Computed values

hexagonal SnSi3 (space group P-6m2) was studied in DFT-PBEsol, where its V/N equals 23.2 Å³ per atom.
rhombohedral BiSnTe3 (space group R-3) was studied in PET-OMat-S+D3(BJ) (machine-learned potential) (remark: without LO-TO splitting), where its maximum zone-center phonon frequency (no LO-TO splitting) equals 203 cm^-1.
Cd2Mg2SeTe3 (space group P3m1) (+1.5% shear strain between [1-100] and [11-20]) was studied in DFT-PBEsol, where its energy difference ΔE with respect to the unstrained lattice equals 0.285 meV atom⁻¹ and its shear component of the stress tensor equals 0.191 GPa.
Within PET-MAD-S 1.6 (machine-learned potential), hexagonal AlTaZrC (space group P6_3mc) is found to have a V/N of 15.7 Å³ per atom.